Simulation summary

| Formula | Symmetry | Case | Method | Remark | Result |
|---|---|---|---|---|---|
| TaN | P-6m2 | WC-type structure, in uniaxial strain normal to (10-10), lateral lattice held | r2SCAN | - | relative change in volume ΔV/V_0 under 18% tensile strain 18.0 %; relative change in volume ΔV/V_0 under 21% tensile strain 21.0 %; relative change in volume ΔV/V_0 under 24% tensile strain 24.0 % |
| CoSi2 | Fm-3m | fluorite-type structure, under a constant hydrostatic pressure of 8 GPa, in tension along [100], other stresses relaxed, stress and strain counted from the hydrostatic state | r2SCAN | run without spin, though a magnetic state lies lower at the highest stress; past the first instability in r2SCAN | relative change in volume ΔV/V_0 under 30% tensile strain 10.0 %; relative change in volume ΔV/V_0 under 32.5% tensile strain 11.3 %; relative change in volume ΔV/V_0 under 35% tensile strain 12.5 %; relative change in volume ΔV/V_0 under 37.5% tensile strain 13.9 %; relative change in volume ΔV/V_0 under 40% tensile strain 15.2 %; relative change in volume ΔV/V_0 under 42.5% tensile strain 16.6 % |
| Ge | Fd-3m | in tension along [210], other stresses relaxed | r2SCAN | - | relative change in volume ΔV/V_0 under 15% tensile strain 8.5 %; relative change in volume ΔV/V_0 under 17.5% tensile strain 9.6 %; relative change in volume ΔV/V_0 under 20% tensile strain 9.6 %; relative change in volume ΔV/V_0 under 22.5% tensile strain 9.2 %; relative change in volume ΔV/V_0 under 25% tensile strain 8.1 %; relative change in volume ΔV/V_0 under 27.5% tensile strain 7.3 % |
| hexagonal AlN (aluminum nitride) | P63mc | wurtzite, under hydrostatic tensile stress | r2SCAN | - | engineering volume strain ε_V at a direction-averaged linear strain of 12% 40.5 %; engineering volume strain ε_V at a direction-averaged linear strain of 13% 44.3 %; engineering volume strain ε_V at a direction-averaged linear strain of 13.5% 46.2 %; engineering volume strain ε_V at a direction-averaged linear strain of 13.8% 47.1 % |
| GaAs | F-43m | ordered alloy with Si on 1 of 8 Ga sites, neutral Ga7SiAs8 cell of symmetry F-43m, in tension along [111], other stresses relaxed | r2SCAN | - | relative change in volume ΔV/V_0 under 15% tensile strain 10.1 %; relative change in volume ΔV/V_0 under 17.5% tensile strain 12.4 %; relative change in volume ΔV/V_0 under 18.8% tensile strain 13.6 %; relative change in volume ΔV/V_0 under 20% tensile strain 14.9 % |
| cubic Si (silicon) | Fd-3m | sheared along [11-2] on the (111) plane with hydrostatic pressure held at 8 GPa, remaining stresses relaxed, stress and strain referenced to the hydrostatically compressed crystal | r2SCAN | - | shear-induced dilatation at 1.4% shear strain 0.0 %; shear-induced dilatation at 3.5% shear strain 0.0 %; shear-induced dilatation at 7% shear strain -0.1 %; shear-induced dilatation at 10.5% shear strain -0.4 %; shear-induced dilatation at 14% shear strain -0.7 %; shear-induced dilatation at 17.5% shear strain -1.2 % |
| cubic Al (aluminum) | Fm-3m | uniaxial strain ε_zz, z ⊥ (110), ε_xx = ε_yy = ε_xy = 0 | r2SCAN | - | relative change in volume ΔV/V_0 under 1.2% tensile strain 1.2 %; relative change in volume ΔV/V_0 under 3% tensile strain 3.0 %; relative change in volume ΔV/V_0 under 6% tensile strain 6.0 %; relative change in volume ΔV/V_0 under 9% tensile strain 9.0 %; relative change in volume ΔV/V_0 under 12% tensile strain 12.0 %; relative change in volume ΔV/V_0 under 15% tensile strain 15.0 % |